Calculated properties

Q: What does r2SCAN give for the (110) surface of BaScAgS2Se (Cmcm) (3.8 Å film)?
A: The ionization potential is 4.60 eV.

Q: What does PBEsol give for Mg-site Li (8-fold site) in Mg<sub>5</sub>Au<sub>3</sub> (P6<sub>3</sub>/mcm, hexagonal) (1 in 20)?
A: The substitutional energy is -0.02 eV.

Task: estimate the SCAN result for Zr<sub>2</sub>TaC<sub>2</sub>N (P3m1, trigonal).
Answer: electronic density of states near the Fermi level (within about 0.4 eV) 0.266 states/eV per atom

Q: What does PBEsol give for MgTa<sub>2</sub>Se<sub>3</sub>S (Pmn2<sub>1</sub>, orthorhombic) (remark: doubtful: the gap is so narrow that the bands may be inverted)?
A: The directional harmonic mean hole mass ⟨1/m<sub>h</sub>*⟩⁻¹ is 0.661 m0.

Task: estimate the HSE03 result for the (11-20) surface plane of VNiGa (P-6m2, hexagonal) (8.1 Å film).
Answer: calculated bandgap 0.00 eV

Q: What does HSE12s give for the (100) surface plane of Nb<sub>7</sub>Ru (I4/mmm, tetragonal) (4.6 Å film) (remark: doubtful: it includes the strain energy of another functional's geometry)?
A: The surface formation energy is 2.52 J/m2.

Task: estimate the PBEsol result for a neutral In vacancy in In3GaAl2N6 (R3) (24-atom cell).
Answer: calculated occupied-unoccupied gap 0.115 eV

Task: estimate the LDA result for a neutral In vacancy (site 6 of 6) in In<sub>3</sub>AlN<sub>4</sub> (Pm, monoclinic) (32-atom cell, from the pure elements) (remark: doubtful: it includes the strain energy of another functional's geometry).
Answer: E<sub>f</sub> 6.62 eV

Task: estimate the HSEsol result for CaRuB (P4/nmm, tetragonal).
Answer: electronic density of states near the Fermi level (within about 0.4 eV) 0.430 states/eV per atom

Q: What does r2SCAN give for the (110) surface of Cr3Si4 (I4/mmm) (6.4 Å film)?
A: The surface formation energy is 1.90 J/m2.

Q: What does LDA give for a 2D sheet of CuRuBr<sub>6</sub> (C2/m, monoclinic) (1 layer)?
A: The electronic density of states near the Fermi level (within about 0.2 eV) is 0.922 states/eV per atom, the spin polarization ratio near the Fermi energy is -22.35 % and the largest local magnetic moment (spin contribution) is 1.002 Bohr magnetons.

Q: What does r2SCAN give for the (10-11) surface plane of Nb<sub>3</sub>N<sub>2</sub> (R-3c, rhombohedral) (8.7 Å film)?
A: The surface formation energy is 2.47 J/m2.